clean (111) surface of aluminum, C atom (in C5H5; bonded to H and 2 C; one of 4 alike) of the adsorbed product of the step CoCp2 → Co(C5H5)* + C5H5*, adsorbed at an areal density of 0.91/nm² by PBEsol ΔSCF on r2SCAN+rVV10 geometries (remark: not checked against measurements; the product may have lower forms) => EB(C 1s) + Φ(adsorbate-free surface) − EB(C 1s of C bonded to 4 H in gas-phase CH4) -2.52 eV
the reaction TaCl5* → TaCl4* + Cl* on Al-terminated Al3Ta(110) precovered with 17.2 Al per nm², 1.4 nm² cell by harmonic transition-state theory on rev-vdW-DF2 (remark: this method missed its lab check on clean surfaces' barriers; no saddle was found on the path; may be too fast, as any rise to the separated fragments isn't counted) => log10 of the reactive sticking probability at 300 °C 0.0
SiO2/GaN(1-100) interface, Si atom (bonded to 3 O at 1.58 to 1.71 Å and 1 N at 1.82 Å; 2.7 Å from the defect's centre; 0.9 Å into the amorphous SiO2 from the interface) at an O vacancy (charge +2; 1.4 Å into the amorphous SiO2 from the interface) in a stack by HSE06 ΔSCF (remark: atoms' shifts narrowly missed their lab check; one small model of the interface; the frozen core made Si's shifts 12% too large in test molecules) => Si 2p core-level shift with respect to the mean binding energy in the interior of a-SiO2 without the defect 0.49 eV
4H-SiC (P63mc), Mg on Si's site next to Si on C's site, 4H polytype, charge +1, spin 1/2, on the hexagonal site of Si and the quasi-cubic site of C, about Cs symmetry, nucleus: Si with 3 Si at 2.30 to 2.47 Å, 2 C at 2.31 to 2.33 Å and 1 Mg at 2.46 Å, part of the defect and with the most spin by PBEsol on HSE06 geometries (remark: this charge is never the stable one; the isotropic part lacks core polarization) => isotropic part of the ²⁹Si hyperfine tensor 13.2 MHz, b(²⁹Si) (A∥ = a + 2b) -19.5 MHz
(111)-oriented CoSi2 with a bare surface ending in the atomic planes Si, Co, Si, surface Co atom (bonded to 7 Si, and to Ta of the adsorbate; 0.4 Å below the adsorbate-free surface's top heavy atom) beside intact adsorbed TaF5, adsorbed at an areal density of 0.91/nm² by RPBE ΔSCF on r2SCAN+rVV10 geometries (remark: its lab check passed, but had no case like this; partly dissociated, with a bond stretched by over 18%; its calibration, in a metal, may not carry over) => Co 2p3/2 core-level binding energy relative to EF (calibrated against one experimental peak) 778.95 eV
Si2H6(ads) on Ir(211) at a preadsorbed hfac coverage of 1.6 nm⁻², 1.82 nm² cell, hfac: hexafluoroacetylacetonate by rev-vdW-DF2 (remark: it may split as it lands) => longest Si-H bond length in the adsorbate 1.50 angstrom, intramolecular Si–Si bond length of the adsorbed species 2.35 angstrom
SiMe3(NHSiMe3) adsorbed on bare Cu(100), not dissociated, surface concentration 0.99E14 cm-2 by rev-vdW-DF2 (remark: the same calculation in r2SCAN+rVV10 missed its lab check) => adsorption energy E_ads (negative = exothermic) -0.67 eV
hydroxylated monoclinic HfO2(-111), with 2.3 terminal OH and 2.3 bridging OH per nm², reaction O-H* + TiI4 → O-TiI3* + HI (first ligand exchange), 1.31 nm² cell by r2SCAN+rVV10 (remark: not checked against measurements) => reactant Ead (negative for exothermic adsorption) -1.81 eV, energy of reaction ΔEr (reactants and products both separated) -1.53 eV, E(separated products) − E(separated reactants) at the best site found -1.59 eV, ΔE (separated reactants → adsorbed products, before desorption) -2.28 eV, ΔE_des (gaseous product) 0.76 eV
pristine AlN(10-10), ordered monolayer of the phosphonic acid C12H11O3P (R-PO(OH)2 → RPO3H* + H*, R = biphenyl-4-yl, H* on a surface anion), 3.24 molecules/nm², 1 per cell by r2SCAN+rVV10 on rev-vdW-DF2 geometries (remark: not checked against measurements; protons moved, so the layer isn't quite the equation's product) => grafting energy per molecule from the vapour onto the ungrafted surface (favourable when negative) -7.59 eV
amorphous indium-zinc oxide (1:5 In:Zn), O atom (bonded to 2 In and 2 Zn; 2.86 Å from the defect) at an O vacancy holding one H (charge +1; as H on metal; the missing O was bonded to 2 In and 2 Zn; nearest metals Zn at 1.9 Å, In at 2.2 Å, In at 2.4 Å, Zn at 2.7 Å and Zn at 3.6 Å) by r2SCAN (remark: such values missed their lab check; a learned potential made the glass) => oxygen-17 quadrupolar coupling C_Q 2.42 MHz, asymmetry parameter of the nuclear quadrupole interaction 0.10
a-GeSe, reaction Ge-Ge + HCl → Ge-Cl + H-Ge of one molecule with one Ge-Ge bond, scissile homonuclear Ge–Ge bond of 2.6 Å, picked for low TS energy, attacked Ge bound to 3 Se and 1 Ge, leaving Ge bound to 2 Se and 1 Ge at angles of 92° and 93° to the bond by transition-state theory on r2SCAN+rVV10 (remark: not checked against measurements; a learned potential made the glass; the highest of 2 saddles; the attacked bond doesn't fully break; no tunnelling or back reaction) => log10(A/s⁻¹) at 25 °C (ZPE term included in A) 13.4, log10 of the rate constant in s⁻¹ from the pre-reaction complex at 400 °C 8.1, reaction rate per bond at 400 °C in equilibrium with a gas reservoir at 1 bar (log10 of the value in s⁻¹) 0.1, log10(A/s⁻¹) at 400 °C (ZPE term included in A) 13.1, log10 of the rate constant in s⁻¹ from the pre-reaction complex at 900 °C 10.2, reaction rate per bond at 900 °C in equilibrium with a gas reservoir at 1 bar (log10 of the value in s⁻¹) 2.5
one Sr atom on a free-standing trigonal-prismatic (1H) MoS2 monolayer with two adjacent S top-bottom pairs missing, adsorbed state, 77-atom supercell of the sheet by HSE06+rVV10 on r2SCAN+rVV10 geometries => E_HOMO vs. vacuum level on the side with the atom -5.08 eV, absolute LUMO level on the vacuum scale, atom side -4.01 eV